First-principles data

At the DFT (PBE) level, a (010) slab of orthorhombic TiNiGe₂ in #31 (11.5 Å slab) shows a WF of 3.75 eV.

At the DFT (PBEsol) level, titanium at the hafnium position in orthorhombic HfZr₃C₄ in #65 ((110)-oriented, in-plane biaxial strain of -2.4%, 1 of 4 sites doped) shows a substitution energy E_sub of 0.48 eV.

According to DFT (PBE), hexagonal Pt₆Au₅Zn in #187 has a density of states N(E) averaged over approximately EF ± 0.4 eV of 0.521 states/eV per atom.

According to DFT (PBEsol), rhombohedral ScTiAl₂O₆ in #146 has a total magnetic moment per atom of 0.10 μB per atom.

Experimentally, the (110) surface of ZnTe (F-43m) has a surface energy of 0.56 J/m² ((110) face, fracture energy, fracture experiments). At the SevenNet-l3i5 (machine-learned potential) level, a (110) slab of cubic zinc telluride in #216 (10.7 Å slab) shows a specific surface energy of 0.23 J/m2.

In the lab, YSi2 (phase not stated) shows a work function of 3 eV. At the DFT (PBEsol) level, the (11-20) surface of YSi2 in P6/mmm (8.1 Å film) shows a WF of 3.98 eV.

According to SevenNet-l3i5 (machine-learned potential), trigonal HfNb₂Zr₃C₃N₃ in #157 has a bulk modulus of 273 GPa.

At the DFT (PBE) level, Mo substituting for Ti in TiNbRu2 in Fm-3m (12.5% Mo) shows a lattice parameter a of 6.261 Å, an average nearest-neighbor distance at the 8-coordinate dopant site of 2.813 Å and a volume change per atom of 0.232 %.